Within hybrid DFT (HSE06), a nitrogen–vacancy defect pair (N(As)–V(Ga)) in GaAs (charge -1, spin 1, about Cs symmetry, nucleus: As with 3 Ga at 2.44 to 2.47 Å, 3.61 Å from the atom with the most spin) (remark: the isotropic part lacks core polarization; in a test radical the isotropic part was over 25% off the all-electron value) is found to have a principal ⁷⁵As hyperfine value (smallest in size) of 224 MHz, a principal ⁷⁵As hyperfine value (middle in size) of 227 MHz and a principal ⁷⁵As hyperfine value (largest in size) of 362 MHz.